Simulation summary

With DD-RSH-CAM, we obtain for an interstitial K atom in zirconia (ZrO$_2$) (P4$_2$/nmc) a distance from the K atom to its nearest neighbour, O (charge +1) of 2.32 Å and a distance from the K atom to its nearest neighbour, O (charge 0) of 2.34 Å.
With r2SCAN, we obtain for an interstitial K atom in rhombohedral barium titanate (remark: this charge state isn't settled) a distance from the K atom to its nearest neighbour, O (charge 0) of 2.20 Å.